Simulation summary

r²SCAN+rVV10 gives Nb_W in free-standing monolayer 2H-WS2 (remark: a lower bound, as the guest's own compounds aren't counted; not checked against measurements) a formation energy at q = 0 under tungsten-rich conditions with body-centered cubic niobium as the Nb source of -0.63 eV and a formation energy at q = 0 under sulfur-rich conditions with body-centered cubic niobium as the Nb source of -3.18 eV.

HSE06 hybrid DFT predicts that Ti adsorbed on free-standing single-layer InSe (remark: not checked against measurements) has a charge-neutral formation energy, hcp Ti reference of 1.82 eV.